Crystal	Space group	Method	Shear modulus [GPa]	Young's modulus [GPa]
Hf4N5 (hafnium nitride)	I4/m	r2SCAN meta-GGA	150	369